Calculated properties

We ran transition-state theory on r2SCAN+rVV10 on the reaction [C2H3O2]* + HfCpCl3 → Cl* + [C2H3O2]Hf(C5H5)Cl2* (HfCpCl3 = trichloro(cyclopentadienyl)hafnium) at a full inhibitor layer of acetic acid (bound by AcOH → C2H3O2* + ½ H2; 7.6 per nm²) on clean Ru(0001) surface (1.57 nm² supercell, gas pressure 10 Pa) (remark: not checked against measurements; a higher saddle may lie on the way; a product has no bond to the surface, and might desorb; with estimated vibrations) and found that its log10 of net reaction events per site per second at 150 °C, disregarding competing reactions is -25.7, its log10 of net reaction events per site per second at 250 °C, disregarding competing reactions is -21.2 and its log10 of net reaction events per site per second at 350 °C, disregarding competing reactions is -18.1.

When the reaction HfCpCl3 → Hf(C5H5)Cl2* + Cl* (HfCpCl3 = trichloro(cyclopentadienyl)hafnium) at a full inhibitor layer of bis(dimethylamino)dimethylsilane (bound by SiMe2(NMe2)2 → SiC4H12N* + C2H6N*; 1.3 per nm²), less one molecule per cell, on clean W(110) surface (1.48 nm² supercell, gas pressure 10 Pa) is calculated with transition-state theory on optB88-vdW//r2SCAN+rVV10 (remark: not checked against measurements; an upper limit; with estimated vibrations), the log10 of net reaction events per site per second at 150 °C, disregarding competing reactions is 4.1, the log10 of net reaction events per site per second at 250 °C, disregarding competing reactions is 4.1 and the log10 of net reaction events per site per second at 350 °C, disregarding competing reactions is 3.8.

When the reaction [C5H13O2Si]* + Mo(cht)(CO)3 → [C5H13O2Si]Mo(cht)(CO)2* + CO (Mo(cht)(CO)3 = tricarbonyl(cycloheptatriene)molybdenum) at a full inhibitor layer of trimethoxy(propyl)silane (bound by Si(nPr)(OMe)3 + H* → SiC5H13O2* + CH4O; 2.8 per nm²) on amorphous SiO2 with 4.1 OH per nm² (1.45 nm² cell, gas at 10 Pa) is calculated with transition-state theory on optB88-vdW//r2SCAN+rVV10 (remark: not checked against measurements; an unconfirmed saddle; one patch of a glass that a learned potential made; the slab has a lower form; with estimated vibrations), the log10 of net reaction events per site per second at 150 °C, disregarding competing reactions is -14.5, the log10 of net reaction events per site per second at 250 °C, disregarding competing reactions is -12.0 and the log10 of net reaction events per site per second at 350 °C, disregarding competing reactions is -10.3.

We ran transition-state theory on HSE06-D3(BJ)//r2SCAN+rVV10 on the reaction N-H* + MoO2Br2 → N-MoO2Br* + HBr at a full inhibitor layer of acetylacetone (enol) (bound by Hacac + NH2* → C5H7O2* + NH3; 3.4 per nm²), less one molecule per cell, on amorphous Si3N4 surface with 4.3 NH2 nm⁻² and 4.3 NH nm⁻² (1.16 nm² supercell, gas pressure 10 Pa) (remark: not checked against measurements; from a constrained structure, not a true saddle; its edge-sharing tetrahedra may be unusually reactive; one patch of a glass that a learned potential made; the products lie above the transition state; the slab has a lower form; with estimated vibrations) and found that its log10 of net reaction events per site per second at 250 °C, disregarding competing reactions is -1.2, its log10 of net reaction events per site per second at 400 °C, disregarding competing reactions is -0.7 and its log10 of net reaction events per site per second at 550 °C, disregarding competing reactions is -0.4.